At the DFT-LDA level, RbKH2S2O6 [P-1] (2 + 2 superlattice) (remark: doubtful: it includes the strain energy of another functional's geometry) shows a formation energy of -1.8 eV atom⁻¹.